DFT results

With r²SCAN+rVV10, we obtain for Sc4Hf9S24 (space group #12) a volume of 23 Å³ per atom.

Calculations on ZrAl2Si (space group Pmma) with r2SCAN meta-GGA yield a volume of 17 Å³ per atom.

Calculations on Mg4V2O9 (space group #72) with r²SCAN+U yield a density of 2.97 g/cm³ and an energy above competing phases of 151 meV/atom.

Calculations on Fe2MoSi (space group Fm-3m) with r2SCAN meta-GGA yield a volume of 12 Å³ per atom.

Calculations on CsK2LiBaMg3F12 (space group #63) with r²SCAN+rVV10 yield a magnetic moment of 0.0 μB per atom.

With DFT (PBEsol), we obtain for NiHfO3 (space group R3c) a magnetic moment of 0.0 μB per atom.

With HSE06+D3, we obtain for AgCd2AlTe4 (space group #82) a volume of 31 Å³ per atom.

Calculations on NiIrGe2 (space group #11) with r²SCAN+rVV10 yield a density of 11.35 g/cm³, an energy above competing phases of 15 meV/atom, a cohesive energy of 5.49 eV/atom and a states at Fermi level of 0.21 per eV per atom.

Calculations on Li2Mg30Zn8O39 (space group #123) with r2SCAN meta-GGA yield a formation energy of -2.6 eV per atom.

Calculations on Th3Ni3Sb4 (space group #220) with r²SCANh yield a magnetic moment of 0.0 μB per atom.

With r2SCAN meta-GGA, we obtain for the (101) face of MnGa4Al (space group #140) a surface energy of 0.9 J/m².

With r2SCAN meta-GGA, we obtain for Ca3Al3Ge2TaO14 (space group #150) a hole self-trapping energy of 1.08 eV and a depth of the self-trapped hole's level of 2.63 eV.